| compound | symmetry | method | mass density [g/cm³] | energy relative to competing phases [meV per atom] | cohesive energy of the solid [eV atom⁻¹] |
|---|---|---|---|---|---|
| Ag₃TaSe₄ | P4̄3m, cubic | r²SCAN+rVV10 | 5.85 | 11 | 4.01 |
| Zn2AlO2N | Cmc21 | r²SCAN+rVV10 | 5.03 | 22 | 4.65 |